Relaxed structures from a DFT study of atomic H adsorbed on Ru(0001) precovered with 2.9 PF3 per nm²

They can include metastable forms and reference structures, such as a clean host or a free molecule. Learned potentials proposed many of the starting structures, and made any amorphous part.

A slab (F9HP3Ru64), relaxed in rev-vdW-DF2 with the first 32 atoms held:
77
Lattice="10.8425 0 0 -5.4212 9.3898 0 0 0 22.5" pbc="T T F"
Ru 0 1.565 6
Ru 2.711 1.565 6
Ru 5.421 1.565 6
Ru 8.132 1.565 6
Ru -1.355 3.912 6
Ru 1.355 3.912 6
Ru 4.066 3.912 6
Ru 6.777 3.912 6
Ru -2.711 6.26 6
Ru 0 6.26 6
Ru 2.711 6.26 6
Ru 5.421 6.26 6
Ru -4.066 8.607 6
Ru -1.355 8.607 6
Ru 1.355 8.607 6
Ru 4.066 8.607 6
Ru 1.355 0.783 8.138
Ru 4.066 0.783 8.138
Ru 6.777 0.783 8.138
Ru 9.487 0.783 8.138
Ru 0 3.13 8.138
Ru 2.711 3.13 8.138
Ru 5.421 3.13 8.138
Ru 8.132 3.13 8.138
Ru -1.355 5.477 8.138
Ru 1.355 5.477 8.138
Ru 4.066 5.477 8.138
Ru 6.777 5.477 8.138
Ru -2.711 7.825 8.138
Ru 0 7.825 8.138
Ru 2.711 7.825 8.138
Ru 5.421 7.825 8.138
Ru -0.002 1.567 10.263
Ru 2.719 1.571 10.256
Ru 5.426 1.561 10.285
Ru 8.143 1.564 10.274
Ru -1.345 3.9 10.265
Ru 1.363 3.908 10.258
Ru 4.073 3.9 10.259
Ru 6.782 3.914 10.261
Ru -2.71 6.258 10.265
Ru 0.014 6.255 10.257
Ru 2.706 6.257 10.258
Ru 5.432 6.26 10.267
Ru -4.057 8.598 10.268
Ru -1.354 8.599 10.267
Ru 1.362 8.603 10.287
Ru 4.079 8.601 10.259
Ru 4.073 0.793 12.345
Ru 6.794 0.789 12.343
Ru 9.469 0.776 12.327
Ru 0.005 3.129 12.324
Ru 2.716 3.129 12.323
Ru 5.434 3.125 12.328
Ru 8.123 3.114 12.327
Ru 1.359 5.475 12.322
Ru 6.78 5.481 12.323
Ru -2.726 7.814 12.326
Ru 0.019 7.824 12.346
Ru 2.716 7.834 12.326
Ru 5.429 7.82 12.324
Ru 1.357 0.782 12.431
Ru -1.352 5.478 12.43
Ru 4.063 5.472 12.432
H 0.005 9.387 13.423
P 1.328 0.791 14.637
P -1.34 5.494 14.635
P 4.066 5.469 14.637
F 2.687 0.76 15.446
F 0.659 1.996 15.417
F -2.074 4.348 15.44
F 3.414 4.259 15.425
F 0.034 5.442 15.422
F 5.438 5.505 15.427
F 3.349 6.634 15.431
F -1.968 6.721 15.417
F -4.817 9.01 15.421

A slab (F9HP3Ru64), relaxed in rev-vdW-DF2 with the first 32 atoms held:
77
Lattice="10.8425 0 0 -5.4212 9.3898 0 0 0 22.5" pbc="T T F"
Ru 0 1.565 6
Ru 2.711 1.565 6
Ru 5.421 1.565 6
Ru 8.132 1.565 6
Ru -1.355 3.912 6
Ru 1.355 3.912 6
Ru 4.066 3.912 6
Ru 6.777 3.912 6
Ru -2.711 6.26 6
Ru 0 6.26 6
Ru 2.711 6.26 6
Ru 5.421 6.26 6
Ru -4.066 8.607 6
Ru -1.355 8.607 6
Ru 1.355 8.607 6
Ru 4.066 8.607 6
Ru 1.355 0.783 8.138
Ru 4.066 0.783 8.138
Ru 6.777 0.783 8.138
Ru 9.487 0.783 8.138
Ru 0 3.13 8.138
Ru 2.711 3.13 8.138
Ru 5.421 3.13 8.138
Ru 8.132 3.13 8.138
Ru -1.355 5.477 8.138
Ru 1.355 5.477 8.138
Ru 4.066 5.477 8.138
Ru 6.777 5.477 8.138
Ru -2.711 7.825 8.138
Ru 0 7.825 8.138
Ru 2.711 7.825 8.138
Ru 5.421 7.825 8.138
Ru 5.433 1.557 10.246
Ru 0.006 1.558 10.262
Ru 2.721 1.564 10.275
Ru 8.135 1.566 10.285
Ru -1.347 3.901 10.266
Ru 1.356 3.91 10.268
Ru 4.067 3.913 10.262
Ru 6.794 3.919 10.257
Ru 5.432 6.241 10.255
Ru -2.717 6.255 10.257
Ru 0.014 6.257 10.255
Ru 2.726 6.259 10.279
Ru -4.056 8.605 10.268
Ru -1.353 8.598 10.284
Ru 1.364 8.603 10.291
Ru 4.066 8.61 10.252
Ru 1.367 0.811 12.345
Ru 4.084 0.76 12.344
Ru 6.782 0.761 12.325
Ru 9.479 0.799 12.326
Ru 0.014 3.101 12.325
Ru 2.688 3.15 12.322
Ru 8.148 3.116 12.326
Ru 1.386 5.481 12.325
Ru 4.053 5.467 12.322
Ru 6.78 5.48 12.325
Ru -2.707 7.823 12.337
Ru 0.026 7.831 12.33
Ru 2.696 7.827 12.326
Ru 5.427 3.129 12.438
Ru -1.347 5.476 12.435
Ru 5.409 7.814 12.439
H 2.738 0.016 13.421
P 5.359 3.067 14.639
P -1.259 5.464 14.637
P 5.328 7.895 14.642
F 6.462 2.27 15.444
F 4.097 2.452 15.374
F -0.05 4.755 15.376
F -1.201 6.828 15.436
F 4.149 7.188 15.424
F 5.234 9.296 15.375
F 5.429 4.41 15.472
F -2.419 4.786 15.472
F 6.523 7.31 15.495

A slab (F9HP3Ru64), relaxed in rev-vdW-DF2 with the first 32 atoms held:
77
Lattice="10.8425 0 0 -5.4212 9.3898 0 0 0 22.5" pbc="T T F"
Ru 0 1.565 6
Ru 2.711 1.565 6
Ru 5.421 1.565 6
Ru 8.132 1.565 6
Ru -1.355 3.912 6
Ru 1.355 3.912 6
Ru 4.066 3.912 6
Ru 6.777 3.912 6
Ru -2.711 6.26 6
Ru 0 6.26 6
Ru 2.711 6.26 6
Ru 5.421 6.26 6
Ru -4.066 8.607 6
Ru -1.355 8.607 6
Ru 1.355 8.607 6
Ru 4.066 8.607 6
Ru 1.355 0.783 8.138
Ru 4.066 0.783 8.138
Ru 6.777 0.783 8.138
Ru 9.487 0.783 8.138
Ru 0 3.13 8.138
Ru 2.711 3.13 8.138
Ru 5.421 3.13 8.138
Ru 8.132 3.13 8.138
Ru -1.355 5.477 8.138
Ru 1.355 5.477 8.138
Ru 4.066 5.477 8.138
Ru 6.777 5.477 8.138
Ru -2.711 7.825 8.138
Ru 0 7.825 8.138
Ru 2.711 7.825 8.138
Ru 5.421 7.825 8.138
Ru 0.014 1.565 10.264
Ru 2.706 1.562 10.26
Ru 5.432 1.565 10.267
Ru 8.133 1.563 10.265
Ru -1.355 3.903 10.257
Ru 1.363 3.907 10.279
Ru 4.08 3.906 10.26
Ru 6.784 3.904 10.267
Ru -2.7 6.262 10.259
Ru 0.004 6.257 10.282
Ru 2.719 6.256 10.279
Ru 5.42 6.263 10.26
Ru -4.061 8.604 10.258
Ru -1.347 8.597 10.258
Ru 1.362 8.612 10.257
Ru 4.077 8.596 10.265
Ru 1.358 0.779 12.324
Ru 6.778 0.78 12.321
Ru 0.011 3.134 12.326
Ru 2.706 3.147 12.324
Ru 5.426 3.127 12.325
Ru 8.134 3.131 12.321
Ru 1.374 5.466 12.35
Ru 4.047 5.471 12.324
Ru -2.719 7.829 12.32
Ru 2.715 7.814 12.324
Ru 5.425 7.825 12.324
Ru 4.064 0.775 12.428
Ru 9.491 0.783 12.436
Ru -1.347 5.465 12.35
Ru 6.779 5.482 12.43
Ru 0.015 7.824 12.352
H 0.016 6.263 13.424
P 4.07 0.755 14.633
P 9.494 0.782 14.641
P 6.743 5.476 14.636
F 0.024 0.76 15.431
F 5.443 0.776 15.421
F 3.362 1.918 15.438
F 8.829 1.981 15.433
F 6.113 4.246 15.41
F 5.975 6.618 15.418
F -2.01 8.933 15.412
F 3.368 8.996 15.432
F -2.747 5.553 15.451

A slab (F9HP3Ru64), relaxed in rev-vdW-DF2 with the first 32 atoms held:
77
Lattice="10.8425 0 0 -5.4212 9.3898 0 0 0 22.5" pbc="T T F"
Ru 0 1.565 6
Ru 2.711 1.565 6
Ru 5.421 1.565 6
Ru 8.132 1.565 6
Ru -1.355 3.912 6
Ru 1.355 3.912 6
Ru 4.066 3.912 6
Ru 6.777 3.912 6
Ru -2.711 6.26 6
Ru 0 6.26 6
Ru 2.711 6.26 6
Ru 5.421 6.26 6
Ru -4.066 8.607 6
Ru -1.355 8.607 6
Ru 1.355 8.607 6
Ru 4.066 8.607 6
Ru 1.355 0.783 8.138
Ru 4.066 0.783 8.138
Ru 6.777 0.783 8.138
Ru 9.487 0.783 8.138
Ru 0 3.13 8.138
Ru 2.711 3.13 8.138
Ru 5.421 3.13 8.138
Ru 8.132 3.13 8.138
Ru -1.355 5.477 8.138
Ru 1.355 5.477 8.138
Ru 4.066 5.477 8.138
Ru 6.777 5.477 8.138
Ru -2.711 7.825 8.138
Ru 0 7.825 8.138
Ru 2.711 7.825 8.138
Ru 5.421 7.825 8.138
Ru 0.008 1.561 10.258
Ru 2.71 1.555 10.256
Ru 5.429 1.568 10.267
Ru 8.143 1.555 10.257
Ru -1.339 3.909 10.265
Ru 1.352 3.914 10.263
Ru 4.078 3.909 10.268
Ru 6.778 3.913 10.265
Ru -2.709 6.254 10.261
Ru 0.007 6.251 10.274
Ru 2.722 6.252 10.259
Ru 5.427 6.251 10.267
Ru -4.051 8.608 10.259
Ru -1.349 8.606 10.285
Ru 1.362 8.604 10.287
Ru 4.066 8.613 10.258
Ru 1.359 0.778 12.323
Ru 4.06 0.77 12.346
Ru 6.787 0.766 12.346
Ru 9.491 0.78 12.322
Ru 0.003 3.126 12.324
Ru 5.423 3.149 12.326
Ru -1.346 5.494 12.327
Ru 1.352 5.496 12.327
Ru 4.074 5.473 12.324
Ru 6.775 5.473 12.323
Ru -2.7 7.816 12.328
Ru 0.003 7.807 12.343
Ru 2.706 7.816 12.326
Ru 2.712 3.129 12.432
Ru 8.133 3.127 12.43
Ru 5.425 7.83 12.432
H 0.005 9.387 13.423
P 2.691 3.15 14.637
P 8.126 3.11 14.635
P 5.43 7.829 14.637
F 8.823 1.927 15.423
F 3.422 2.005 15.447
F 1.314 3.097 15.418
F 6.748 3.084 15.417
F -2.055 4.301 15.438
F 3.317 4.376 15.42
F 6.096 6.628 15.427
F 4.063 7.855 15.432
F -4.701 9.004 15.425

A slab (F9HP3Ru64), relaxed in rev-vdW-DF2 with the first 32 atoms held:
77
Lattice="10.8425 0 0 -5.4212 9.3898 0 0 0 22.5" pbc="T T F"
Ru 0 1.565 6
Ru 2.711 1.565 6
Ru 5.421 1.565 6
Ru 8.132 1.565 6
Ru -1.355 3.912 6
Ru 1.355 3.912 6
Ru 4.066 3.912 6
Ru 6.777 3.912 6
Ru -2.711 6.26 6
Ru 0 6.26 6
Ru 2.711 6.26 6
Ru 5.421 6.26 6
Ru -4.066 8.607 6
Ru -1.355 8.607 6
Ru 1.355 8.607 6
Ru 4.066 8.607 6
Ru 1.355 0.783 8.138
Ru 4.066 0.783 8.138
Ru 6.777 0.783 8.138
Ru 9.487 0.783 8.138
Ru 0 3.13 8.138
Ru 2.711 3.13 8.138
Ru 5.421 3.13 8.138
Ru 8.132 3.13 8.138
Ru -1.355 5.477 8.138
Ru 1.355 5.477 8.138
Ru 4.066 5.477 8.138
Ru 6.777 5.477 8.138
Ru -2.711 7.825 8.138
Ru 0 7.825 8.138
Ru 2.711 7.825 8.138
Ru 5.421 7.825 8.138
Ru -4.074 8.611 10.249
Ru 0.014 1.565 10.269
Ru 2.716 1.555 10.273
Ru 5.428 1.561 10.284
Ru 8.129 1.569 10.251
Ru -1.342 3.908 10.27
Ru 1.362 3.905 10.263
Ru 4.066 3.916 10.259
Ru 6.783 3.91 10.281
Ru -2.698 6.247 10.263
Ru -0.006 6.265 10.252
Ru 2.722 6.257 10.26
Ru 5.435 6.261 10.278
Ru -1.342 8.604 10.26
Ru 1.366 8.599 10.263
Ru 4.075 8.595 10.269
Ru 1.372 0.8 12.322
Ru 4.065 0.793 12.35
Ru 6.774 0.767 12.35
Ru 0.008 3.131 12.325
Ru 2.71 3.111 12.322
Ru 8.143 3.153 12.325
Ru -1.363 5.455 12.324
Ru 4.094 5.481 12.324
Ru 6.77 5.456 12.327
Ru 0.017 7.833 12.321
Ru 2.713 7.826 12.319
Ru 5.411 7.807 12.327
Ru 9.486 0.785 12.431
Ru 5.414 3.151 12.352
Ru 1.354 5.483 12.437
Ru -2.71 7.826 12.433
H 5.433 1.581 13.421
P 9.485 0.796 14.637
P 1.376 5.452 14.641
P -2.676 7.857 14.635
F 8.168 1.168 15.432
F -0.376 1.758 15.421
F 2.308 4.427 15.406
F 0.047 5.144 15.443
F 1.803 6.747 15.445
F -1.288 7.908 15.398
F 4.402 8.858 15.429
F -3.372 9.038 15.428
F -3.312 6.664 15.456
